DFT results

hexagonal InMo$_2$N$_{10}$Ta$_7$ (P-6m2) by r2SCAN+rVV10 → formation energy -1.15 eV per atom
monoclinic AsSb$_2$Se$_2$ (C2/m) by r2SCAN+D4 → formation energy -0.20 eV per atom
ThPt63 (Fm-3m) by r²SCAN → formation energy -0.05 eV per atom
cubic IrPrTe (F-43m) by r2SCAN+rVV10 → formation energy -0.91 eV per atom
monoclinic Ac$_2$AlGaO$_6$ (P2$_1$/m) by r²SCAN → formation energy -3.13 eV per atom
triclinic MoO$_{32}$Sn$_4$Ti$_6$W$_3$ (P1) by r2SCAN+rVV10 → formation energy -2.58 eV per atom
tetragonal InSe (I4/mcm) by r2SCAN+rVV10 → formation energy -0.56 eV per atom; vs observed: InSe (phase not stated): formation enthalpy -118 kJ/mol (powder, 298.15 K, uncertainty 13 kJ/mol, auxiliary data not documented, oxygen combustion calorimetry)
orthorhombic ordered In$_{0.5}$Ga$_{0.5}$Sb (Pna2$_1$) by HSE → formation energy -0.22 eV per atom
GaAlSe3 (R3m) by r2SCAN+rVV10 → formation energy -0.83 eV per atom
monoclinic Hf$_6$N$_3$Zn (P2$_1$/m) by r²SCAN → formation energy -1.20 eV per atom
BaIr2As2 (I4/mmm) by r2SCAN+rVV10 → formation energy -0.75 eV per atom
trigonal Ge$_2$I$_{24}$Mn$_{13}$ (P-3) by r2SCANh → formation energy -0.78 eV per atom